Simulation summary

formula	symmetry	system	functional	result
tetragonal BaAg₂Zn₂ (100) surface	I4/mmm, no. 139	slab thickness = 9.4 Å	DFT-PBEsol	calculated VBM–CBM gap 0.00 eV
monoclinic WSnS₄	Cm, no. 8	-	r2SCAN+rVV10	formation enthalpy -0.44 eV per atom
monoclinic Cr₄Fe (100) surface	C2/m, no. 12	slab thickness = 11.5 Å	MACE-MPA-0 (machine-learned potential)	surface formation energy 3.22 J/m²
trigonal W₃ReS₇Se	P3m1, no. 156	F_S defect (site 7 of 7), 1 of 21 replaced	rVV10	D(E) averaged from about 0.4 eV below to about 0.4 eV above E_F 0.327 states/eV per atom